DFT results

Formula & Symmetry & Case & Theory & Remark & Surface energy [J m⁻²] & experimental value \\
\hline
Pb$_{4}$SnSe$_{5}$ & I4/mmm & (100) surface, d$_{slab}$ = 6.4 Å & PET-OMAD-S (machine-learned potential) & - & 0.58 & - \\
RbYS$_{2}$ & R$\bar{3}$m & (11$\bar{2}$0) surface, d$_{slab}$ = 8.2 Å & DFT (PBEsol) & doubtful: it includes the strain energy of another functional's geometry & 0.63 & - \\
Mg$_{5}$In & P$\bar{6}$2m & (10$\bar{1}$0) surface, d$_{slab}$ = 14.4 Å & DFT (PBE) & - & 0.71 & - \\
rock-salt lanthanum monoselenide & - & (001) surface, d$_{slab}$ = 12.2 Å & BLYP & doubtful: it includes the strain energy of another functional's geometry & 0.36 & - \\
bcc iron & - & (001) surface, d$_{slab}$ = 5.7 Å & EAM (force field) & - & 1.78 & Fe (bcc, Im-3m): mean surface energy 2.1 J/m² \\
rock-salt hafnium carbide & Fm$\bar{3}$m & (110) surface, d$_{slab}$ = 4.9 Å & r2SCAN meta-GGA & - & 3.98 & HfC (phase not stated): mean surface energy 1.825 J/m² (1773 K, multiphase equilibrium) \\
In$_{2}$AlAsSb$_{2}$ & P3m1 & (11$\bar{2}$0) surface, d$_{slab}$ = 4.5 Å & PET-MAD-S 1.6+D3(BJ) (machine-learned potential) & - & 0.56 & - \\
InGaSb2 & Cm & (010) surface, 11.4 Å film & PET-OMat-S (machine-learned potential) & - & 0.20 & - \\
Sr-122 & I4/mmm & (101) surface, d$_{slab}$ = 7.5 Å & SevenNet-0 (machine-learned potential) & - & 0.92 & - \\
IrPt & C2/m & (100) surface, d$_{slab}$ = 18.0 Å & MACE-MPA-0 (machine-learned potential) & - & 1.99 & - \\
rock-salt sodium hydride & - & (001) surface, d$_{slab}$ = 7.2 Å & r2SCAN meta-GGA & doubtful: it includes the strain energy of another functional's geometry & 0.25 & - \\
CsCl-type nickel monoaluminide & - & (110) surface, d$_{slab}$ = 14.2 Å & DFT-LDA & doubtful: it includes the strain energy of another functional's geometry & 2.02 & - \\
Co$_{3}$NiCu & Imm2 & (010) surface, d$_{slab}$ = 3.5 Å & EAM (force field) & - & 1.97 & - \\
HfPdSi & Pnma & (001) surface, 7.5 Å film & DFT (PBE) & doubtful: it includes the strain energy of another functional's geometry & 2.31 & - \\
NiCoO2 & R-3m & (11-20) surface, 5.6 Å film & DFT (PBEsol) & - & 1.49 & - \\
CoZnAsBr & R3m & (11$\bar{2}$0) surface, d$_{slab}$ = 5.3 Å & DFT (PBEsol) & - & 0.38 & - \\
PtCu$_{2}$ & I4/mmm & (100) surface, d$_{slab}$ = 4.1 Å & MEAM (force field) & - & 1.68 & - \\
face-centered cubic palladium & - & (111) surface, d$_{slab}$ = 8.9 Å & LDA (VWN) & doubtful: it includes the strain energy of another functional's geometry & 1.90 & Pd (fcc, Fm-3m): mean surface energy 2.1 J/m² \\
rutile-type calcium bromide & - & (001) surface, d$_{slab}$ = 8.8 Å & SCAN & doubtful: it includes the strain energy of another functional's geometry & 0.36 & - \\
pyrite-type germanium dioxide & - & (001) surface, d$_{slab}$ = 9.5 Å & r2SCAN meta-GGA & doubtful: it includes the strain energy of another functional's geometry & 1.19 & - \\
YPtGa$_{3}$ & I$\bar{4}$m2 & (100) surface, d$_{slab}$ = 8.1 Å & MACE-MPA-0 (machine-learned potential) & - & 1.05 & - \\
CuSn4 & Ccce & (110) surface, 8.3 Å film & DFT (PBEsol) & - & 0.53 & - \\
Ti$_{2}$HfCN$_{2}$ & P$\bar{3}$m1 & (10$\bar{1}$0) surface, d$_{slab}$ = 8.0 Å & MACE-MPA-0 (machine-learned potential) & - & 2.94 & - \\
γ-TaNO & - & (001) surface, d$_{slab}$ = 6.4 Å & SevenNet-0 (machine-learned potential) & - & 1.05 & - \\
MnFePtCo & P4mm & (110) surface, d$_{slab}$ = 8.2 Å & MACE-MPA-0 (machine-learned potential) & - & 1.96 & - \\
rock-salt NaF & Fm-3m & (001) surface, 11.4 Å film & DFT (PBE) & doubtful: it includes the strain energy of another functional's geometry & 0.22 & - \\
Co$_{3}$Ni$_{2}$Si$_{10}$ & C2/m & (100) surface, d$_{slab}$ = 10.8 Å & r2SCAN meta-GGA & doubtful: it includes the strain energy of another functional's geometry & 2.08 & - \\
Ru$_{2}$Al$_{3}$ & I4/mmm & (001) surface, d$_{slab}$ = 14.3 Å & MACE-MPA-0 (machine-learned potential) & - & 1.45 & - \\
zinc-blende MgSe & F-43m & (110) surface, 4.2 Å film & DFT (PBEsol) & - & 0.44 & - \\
TaNbCN & R3m & (11-20) surface, 4.7 Å film & PET-OMAD-S (machine-learned potential) & - & 3.02 & - \\
ordered PtGe$_{0.5}$Si$_{0.5}$ & Pmc2$_{1}$ & (010) surface, d$_{slab}$ = 18.3 Å & PET-MAD-S 1.6 (machine-learned potential) & - & 1.79 & - \\
HfW & Cmmm & (100) surface, d$_{slab}$ = 8.3 Å & MACE-MPA-0 (machine-learned potential) & - & 2.10 & - \\